Computed values

We ran HSE06 on r²SCAN geometries on an O atom (bonded to 1 In, 1 Ga and 2 Zn; 2.93 Å from the defect) at interstitial H (charge -1; as H on metal; nearest metals Zn at 1.7 Å, In at 1.8 Å, In at 2.8 Å, Ga at 3.3 Å and Zn at 3.5 Å) in amorphous InGaZnO₄ quenched at 3 K/ps (remark: such values missed their lab check; a learned potential made the glass; usually not the lowest form at this charge) and found that its quadrupole coupling C_Q of ¹⁷O is -2.60 MHz.